Calculated properties

Ge4Hf3Sn (P-43m, cubic) by MACE-MPA-0 (machine-learned potential) => formation energy from the elements 0.36 eV atom⁻¹